DFT results

GaNiO3 (space group R-3)
functional: PBE
remark: not the ground state
net moment: 0.0 μB per atom

TiSiC2 (space group P3m1, no. 156)
functional: r²SCAN
volume: 12 Å³ per atom

magnesium zinc oxide Mg3ZnO4 (space group C2/m, no. 12)
functional: PBEsol
volume: 9 Å³ per atom

NaTl-type LiCd (space group Fd-3m)
functional: PBEsol
bulk modulus: 42 GPa